crystal; system; method; remark; (0/−) defect level below the bottom of the conduction band [eV]; (−/2−) defect level below the bottom of the conduction band [eV]; (0/2−) defect level above the top of the valence band [eV]; (0/−) defect level above the top of the valence band [eV]; (−/2−) defect level above the top of the valence band [eV]
interstitial O in amorphous InGaZnO4 of low density (4.75 g/cm³); at a site where it rests at charge 0 as a peroxide ion, with O bonded to Ga at 1.94 Å, Zn at 2.21 Å, and O bonded to Ga at 2.05 Å, In at 2.21 Å; HSE06 (relaxed in HSE06); "a learned potential made the glass; not checked against measurements, and a related check on crystals missed; one site in one model; includes a lasting rearrangement of the glass"; 1.24; 1.45; 1.38; 1.48; 1.27